Simulation summary

When the 11 non-hydroxyl O atoms (those within 4 Å of the defect) at interstitial H (charge -1; as a hydroxyl; nearest metals In at 2.6 Å, In at 2.7 Å, In at 3.2 Å, In at 3.2 Å and In at 3.4 Å) in amorphous indium-zinc oxide (1:1 In:Zn) is calculated with r²SCAN (remark: not checked against measurements; a learned potential made the glass; it may ionize in a larger cell; metals trap two of the electrons, and in HSE06 such forms are almost never as stable as charge +1; without the cell's charged background, about 0.2 eV higher per unit of positive charge), the average initial-state O 1s core-level binding energy shift relative to the same atoms in the defect-free structure is -0.19 eV.
We ran r²SCAN on the 11 O atoms (those within 4 Å of the defect) at interstitial H (charge -1; as H on metal; nearest metals Ga at 1.6 Å, Zn at 1.9 Å, Ga at 3.0 Å, Ga at 3.3 Å and Ga at 3.6 Å) in amorphous gallium-zinc oxide (2:1 Ga:Zn) (remark: not checked against measurements; a learned potential made the glass; usually not the lowest form at this charge; includes a lasting rearrangement of the glass; without the cell's charged background, about 0.2 eV higher per unit of positive charge) and found that its average initial-state O 1s core-level binding energy shift relative to the same atoms in the defect-free structure is -0.01 eV.
When the 13 non-hydroxyl O atoms (those within 4 Å of the defect) at interstitial H (charge -1; as a hydroxyl; nearest metals Zn at 2.5 Å, Zn at 2.5 Å, Zn at 2.6 Å, Zn at 2.7 Å and In at 2.9 Å) in amorphous In-Zn oxide (In:Zn = 1:5) is calculated with r²SCAN (remark: not checked against measurements; a learned potential made the glass; it may ionize in a larger cell; metals trap two of the electrons, and in HSE06 such forms are almost never as stable as charge +1; includes a lasting rearrangement of the glass; without the cell's charged background, about 0.2 eV higher per unit of positive charge), the average initial-state O 1s core-level binding energy shift relative to the same atoms in the defect-free structure is 0.03 eV.
We ran r²SCAN on the 11 O atoms (those within 4 Å of the defect) at interstitial H (charge -1; as H on metal; nearest metals Zn at 1.6 Å, Zn at 1.7 Å, Zn at 2.8 Å, Zn at 2.8 Å and Ga at 2.9 Å) in amorphous mixed oxide of indium, gallium and zinc in the atomic proportions 1:3:6 (remark: not checked against measurements; a learned potential made the glass; usually not the lowest form at this charge; includes a lasting rearrangement of the glass; without the cell's charged background, about 0.2 eV higher per unit of positive charge) and found that its average initial-state O 1s core-level binding energy shift relative to the same atoms in the defect-free structure is -0.15 eV.
We ran r²SCAN on the 12 O atoms (those within 4 Å of the defect) at an O vacancy (charge +2; the missing O was bonded to 2 In and 2 Zn; nearest metals In at 2.2 Å, Zn at 2.5 Å, Zn at 2.5 Å, Zn at 2.9 Å and Zn at 3.2 Å) in amorphous In-Ga-Zn oxide (In:Ga:Zn = 5:1:6) (remark: not checked against measurements; a learned potential made the glass; includes a lasting rearrangement of the glass; without the cell's charged background, about 0.2 eV higher per unit of positive charge) and found that its average initial-state O 1s core-level binding energy shift relative to the same atoms in the defect-free structure is 0.14 eV.
When the 16 O atoms (those within 4 Å of the defect) at an O vacancy with one H 2.5 Å away (charge -1; as H on metal; the missing O was bonded to 1 In and 3 Zn; the metals nearest to the vacant site are In at 1.6 Å, Zn at 1.8 Å, Zn at 1.8 Å, Zn at 2.1 Å and In at 3.4 Å) in amorphous indium-zinc oxide (1:2 In:Zn) is calculated with r²SCAN (remark: not checked against measurements; a learned potential made the glass; it may ionize in a larger cell; metals trap two of the electrons, and in HSE06 such forms are almost never as stable as charge +1; without the cell's charged background, about 0.2 eV higher per unit of positive charge), the average initial-state O 1s core-level binding energy shift relative to the same atoms in the defect-free structure is -0.10 eV.
When the 16 non-hydroxyl O atoms (those within 4 Å of the defect) at an O vacancy holding two H (charge +2; as one H on metal and a hydroxyl; the missing O was bonded to 2 In and 2 Ga; nearest metals Ga at 1.9 Å, In at 2.2 Å, In at 2.3 Å, Ga at 3.3 Å and Ga at 3.5 Å) in amorphous indium-gallium oxide (2:1 In:Ga) is calculated with r²SCAN (remark: not checked against measurements; a learned potential made the glass; without the cell's charged background, about 0.2 eV higher per unit of positive charge), the average initial-state O 1s core-level binding energy shift relative to the same atoms in the defect-free structure is 0.15 eV.
We ran r²SCAN on the 14 O atoms (those within 4 Å of the defect) at an O vacancy holding one H (charge +1; as H on metal; the missing O was bonded to 2 In and 1 Ga; nearest metals Ga at 1.9 Å, In at 2.7 Å, Ga at 3.0 Å, Ga at 3.2 Å and In at 3.2 Å) in amorphous indium-gallium oxide (1:2 In:Ga) (remark: not checked against measurements; a learned potential made the glass; without the cell's charged background, about 0.2 eV higher per unit of positive charge) and found that its average initial-state O 1s core-level binding energy shift relative to the same atoms in the defect-free structure is -0.07 eV.
We ran r²SCAN on the 18 O atoms (those within 4 Å of the defect) at an O vacancy with one H 3.4 Å away (charge -1; as H on metal; the missing O was bonded to 3 In and 1 Zn; the metals nearest to the vacant site are In at 1.7 Å, In at 2.0 Å, In at 2.4 Å, In at 2.5 Å and Zn at 3.7 Å) in amorphous indium-zinc oxide (5:1 In:Zn) (remark: not checked against measurements; a learned potential made the glass; the structure isn't a minimum in HSE06; it may ionize in a larger cell; metals trap two of the electrons, and in HSE06 such forms are almost never as stable as charge +1; without the cell's charged background, about 0.2 eV higher per unit of positive charge) and found that its average initial-state O 1s core-level binding energy shift relative to the same atoms in the defect-free structure is 0.07 eV.
When the 12 non-hydroxyl O atoms (those within 4 Å of the defect) at interstitial H (charge +1; as a hydroxyl; nearest metals Zn at 2.5 Å, Ga at 2.5 Å, Zn at 2.5 Å, In at 2.7 Å and In at 2.7 Å) in amorphous mixed oxide of indium, gallium and zinc in the atomic proportions 2:1:2 is calculated with r²SCAN (remark: not checked against measurements; a learned potential made the glass; includes a lasting rearrangement of the glass; without the cell's charged background, about 0.2 eV higher per unit of positive charge), the average initial-state O 1s core-level binding energy shift relative to the same atoms in the defect-free structure is 0.00 eV.
When the 10 O atoms (those within 4 Å of the defect) at interstitial H (charge -1; as H on metal; nearest metals Zn at 1.6 Å, Zn at 1.7 Å, Ga at 3.3 Å, Zn at 3.4 Å and Zn at 3.5 Å) in amorphous gallium-zinc oxide (1:5 Ga:Zn) is calculated with r²SCAN (remark: not checked against measurements; a learned potential made the glass; usually not the lowest form at this charge; includes a lasting rearrangement of the glass; without the cell's charged background, about 0.2 eV higher per unit of positive charge), the average initial-state O 1s core-level binding energy shift relative to the same atoms in the defect-free structure is 0.09 eV.
When the 15 O atoms (those within 4 Å of the defect) at an O vacancy (charge +2; the missing O was bonded to 2 Ga and 1 Zn; nearest metals Zn at 2.8 Å, Ga at 2.9 Å, Ga at 3.0 Å, Zn at 3.0 Å and Ga at 3.3 Å) in amorphous Ga-Zn oxide (Ga:Zn = 1:2) is calculated with r²SCAN (remark: not checked against measurements; a learned potential made the glass; includes a lasting rearrangement of the glass; without the cell's charged background, about 0.2 eV higher per unit of positive charge), the average initial-state O 1s core-level binding energy shift relative to the same atoms in the defect-free structure is 0.24 eV.
When the 13 O atoms (those within 4 Å of the defect) at an O vacancy holding one H (charge +1; as H on metal; the missing O was bonded to 2 In, 1 Ga and 1 Zn; nearest metals In at 2.0 Å, In at 2.1 Å, Ga at 2.7 Å, Zn at 2.9 Å and Zn at 3.0 Å) in amorphous mixed oxide of indium, gallium and zinc in the atomic proportions 3:2:1 is calculated with r²SCAN (remark: not checked against measurements; a learned potential made the glass; without the cell's charged background, about 0.2 eV higher per unit of positive charge), the average initial-state O 1s core-level binding energy shift relative to the same atoms in the defect-free structure is -0.07 eV.
When the 22 O atoms (those within 4 Å of the defect) at an O vacancy with one H 3.9 Å away (charge -1; as H on metal; the missing O was bonded to 2 Ga and 2 Zn; the metals nearest to the vacant site are Ga at 1.4 Å, Ga at 1.7 Å, Ga at 2.1 Å, Ga at 3.0 Å and Ga at 3.6 Å) in amorphous gallium-zinc oxide (5:1 Ga:Zn) is calculated with r²SCAN (remark: not checked against measurements; a learned potential made the glass; metals trap two of the electrons; without the cell's charged background, about 0.2 eV higher per unit of positive charge), the average initial-state O 1s core-level binding energy shift relative to the same atoms in the defect-free structure is -0.13 eV.